Calculated properties

* ZrO2:(Lu,Ta) in the polar Pca2₁ phase, on 3.12% and 3.12% of cation sites respectively, unstressed, disorder represented by a single Zr30LuTaO64 quasirandom cell: r²SCAN+rVV10 density ρ 6.303 g cm⁻³, effective polar phonon frequency 305 cm⁻¹
* HfO2 in the tetragonal P42/nmc structure with Ca replacing 6.25% of the cations, charge-balanced by vacancies on 3.12% of the O sites, epitaxially strained to the (111) plane of the polar phase at 0% biaxial strain, in its own lowest-energy orientation, single Hf30Ca2O62 SQS: r²SCAN+rVV10 (remark: the tetragonal cell is distorted, and is tetragonal only on average) density ρ 9.956 g cm⁻³, effective polar phonon frequency 256 cm⁻¹
* wurtzite-structure GaN containing 8.33 at.% magnesium and 8.33 at.% zirconium relative to total cations, (0001) film, 0% biaxial strain, one Ga40Mg4Zr4N48 SQS: r²SCAN+rVV10 density ρ 5.778 g cm⁻³, effective polar-mode frequency perpendicular to the c-axis 541 cm⁻¹, effective polar phonon frequency for E ∥ c 480 cm⁻¹
* ZrO2 in the tetragonal P42/nmc structure with In replacing 6.25% of the cations, charge-balanced by vacancies on 1.56% of the O sites, epitaxially strained to the (111) plane of the polar phase at 0% biaxial strain, in its own lowest-energy orientation, single Zr30In2O63 SQS: r²SCAN+rVV10 density ρ 6.117 g cm⁻³, effective polar phonon frequency 208 cm⁻¹